First-principles data

[r²SCAN] tetragonal La5Co2Te (space group I4/mcm): n(La 5d) per atom summed over filled states = 2.3, E_F-referenced center of mass of the occupied La 5d partial DOS = -1.63 eV, n(La 4f) per atom summed over filled states = 0.2, E_F-referenced center of mass of the occupied La 4f partial DOS = -1.15 eV, n(Co 3d) per atom summed over filled states = 7.9, E_F-referenced center of mass of the occupied Co 3d partial DOS = -1.55 eV
[r2SCAN+rVV10] triclinic Hg3Sb2Br2 (space group P-1): n(Br 4p) per atom summed over filled states = 5.6, Br 4p-band center vs. VBM (occupied states) = -3.30 eV
[r²SCAN] cubic La12Ni6Bi (space group Im-3): n(Bi 6s) per atom summed over filled states = 1.7, E_F-referenced center of mass of the occupied Bi 6s partial DOS = -10.97 eV, n(Bi 6p) per atom summed over filled states = 3.7, E_F-referenced center of mass of the occupied Bi 6p partial DOS = -2.59 eV
[r²SCAN] hexagonal HfTiCAs (space group P-6m2): n(Hf 5d) per atom summed over filled states = 3.0, n(Ti 3d) per atom summed over filled states = 2.8, E_F-referenced center of mass of the occupied Ti 3d partial DOS = -2.48 eV, n(C 2p) per atom summed over filled states = 3.4, E_F-referenced center of mass of the occupied C 2p partial DOS = -3.33 eV, n(As 4s) per atom summed over filled states = 1.5
[r2SCAN+U] monoclinic Mn2Si(P2O7)2 (space group C2/c): n(O 2p) per atom summed over filled states = 4.9, O 2p-band center vs. VBM (occupied states) = -4.56 eV
[r2SCAN+rVV10] triclinic C22H16N2O8 (space group P-1): n(C 2p) per atom summed over filled states = 2.6, C 2p-band center vs. VBM (occupied states) = -4.80 eV, n(H 1s) per atom summed over filled states = 0.6, H 1s-band center vs. VBM (occupied states) = -6.06 eV, n(O 2p) per atom summed over filled states = 4.7, O 2p-band center vs. VBM (occupied states) = -2.85 eV
[r²SCAN] GeO2 (space group C2/c): n(Ge 4s) per atom summed over filled states = 0.5, Ge 4s-band center vs. VBM (occupied states) = -7.40 eV, n(Ge 4p) per atom summed over filled states = 1.0, Ge 4p-band center vs. VBM (occupied states) = -3.90 eV, n(O 2p) per atom summed over filled states = 5.0, O 2p-band center vs. VBM (occupied states) = -1.96 eV
[r²SCAN] orthorhombic LaMn6GaGe5 (space group Amm2): n(Ga 4s) per atom summed over filled states = 1.4, E_F-referenced center of mass of the occupied Ga 4s partial DOS = -6.50 eV, n(Ga 4p) per atom summed over filled states = 2.3, E_F-referenced center of mass of the occupied Ga 4p partial DOS = -3.34 eV, n(Ge 4s) per atom summed over filled states = 1.5, E_F-referenced center of mass of the occupied Ge 4s partial DOS = -8.81 eV
[r²SCAN] monoclinic Tl2CrPaS4 (space group P2/m): n(Tl 6s) per atom summed over filled states = 1.8, E_F-referenced center of mass of the occupied Tl 6s partial DOS = -5.91 eV, n(Tl 6p) per atom summed over filled states = 1.0, n(Cr 3d) per atom summed over filled states = 4.7, E_F-referenced center of mass of the occupied Cr 3d partial DOS = -2.36 eV, n(Pa 6d) per atom summed over filled states = 2.5
[r2SCAN+rVV10] hexagonal NaCaI3 (space group P-6c2): n(I 5p) per atom summed over filled states = 5.7, I 5p-band center vs. VBM (occupied states) = -1.22 eV
[r2SCAN+rVV10] orthorhombic SrYCuTe2S (space group Cmcm): n(Y 4d) per atom summed over filled states = 2.0, n(Cu 3d) per atom summed over filled states = 9.8, Cu 3d-band center vs. VBM (occupied states) = -2.19 eV, n(Te 5s) per atom summed over filled states = 1.8, Te 5s-band center vs. VBM (occupied states) = -10.92 eV, n(Te 5p) per atom summed over filled states = 4.9
[r²SCAN] orthorhombic La2Pd3Zn (space group Fmmm): n(Zn 3d) per atom summed over filled states = 9.9, E_F-referenced center of mass of the occupied Zn 3d partial DOS = -7.49 eV